Computed values

When monoclinic CrO2Cl2 (space group P2_1, monoclinic) (P = 1 GPa) is calculated with r2SCAN+D3(BJ), the cell volume per atom is 19 Å³/atom.